Task: estimate the PET-OMat-S (machine-learned potential) result for Bi substituting for Cu in L12 PdCu3 [Pm-3m] (1 in 24).
Answer: substitution energy 0.7 eV

Q: What does MACE-MPA-0 (machine-learned potential) give for Hg at the Ga position in LaAuGa2Al4 [P4/mmm] (1/8 substitution)?
A: The substitution energy is 0.4 eV.

Task: estimate the LDA result for As at the Si position in WSi [P4/nmm] (1/16 substitution) (remark: doubtful: it includes the strain energy of another functional's geometry).
Answer: substitution energy 0.7 eV

Task: estimate the GGA-PBEsol result for Ga at the Fe position in CsCl-type FeAl (1/16 substitution).
Answer: substitution energy 0.7 eV

Q: What does r2SCAN+SOC give for Ge at the Al position in B2 CoAl (1/16 substitution)?
A: The substitution energy is 1.2 eV.

Task: estimate the HSE result for Ge at the Al position in RuCuAl2 [Fm-3m] (1/16 substitution).
Answer: substitution energy 1.3 eV

Q: What does HSE give for In at the Nb position in NbTe4 [C2/c] (1/6 substitution) (remark: doubtful: it includes the strain energy of another functional's geometry)?
A: The substitution energy is 2.4 eV.

Q: What does HSE give for Mo at the Sc position (site 1 of 2) in Sc2S3 [Fddd] (1/16 substitution) (remark: doubtful: it includes the strain energy of another functional's geometry)?
A: The substitution energy is 3.9 eV.

Task: estimate the PET-OMat-S (machine-learned potential) result for Pb at the In position in AgIn2SbTe2 [Cm] (1/12 substitution).
Answer: substitution energy 0.6 eV

Q: What does GGA-PBEsol give for Ge substituting for Si (site 1 of 2) in Hf2NiSi3 [Fmmm] (1 in 18)?
A: The substitution energy is 0.6 eV.

Q: What does r²SCAN give for S at the O position (site 3 of 4) in mullite-type Bi2Fe4O9 (1/18 substitution) (remark: not the ground state)?
A: The substitution energy is 2.5 eV.

Task: estimate the r²SCAN result for Hf at the Zr position (site 2 of 2) in Sr2Zr3O8 [C2/m] (1/6 substitution) (remark: doubtful).
Answer: substitution energy -0.2 eV